Computed values

[r2SCAN meta-GGA] amorphous In-Ga-Zn oxide (In:Ga:Zn = 10:1:1), O atom (bonded to 4 In; 3.53 Å from the defect) at interstitial H (charge +1; as a hydroxyl; nearest metals In at 2.5 Å, In at 2.6 Å, In at 2.6 Å, In at 2.7 Å and In at 3.2 Å) (remark: such values missed their lab check; a learned potential made the glass; the sign means little, as η is near 1): NQCC C_Q for ¹⁷O = -2.33 MHz, EFG asymmetry parameter η = 0.99